crystal, space group, system, method, remark, result
ScNi2P2, I4/mmm, "(100) surface, 5.6 Å film", HSE03, -, calculated VBM–CBM gap 0.00 eV
TiNi6Zn, P4/mmm, "neutral Ti vacancy, 32-atom cell, from the pure elements", r2SCAN+rVV10, doubtful: it includes the strain energy of another functional's geometry, energy of formation 4.04 eV
NbCuSe2, P63mc, "(11-20) surface, 3.5 Å film", HSE06, doubtful: it includes the strain energy of another functional's geometry, surface formation energy 0.90 J/m2
GaIn5TeSe5, #8, "freestanding sheet, 2-layer-thick film", SCAN, doubtful, ionization potential 5.65 eV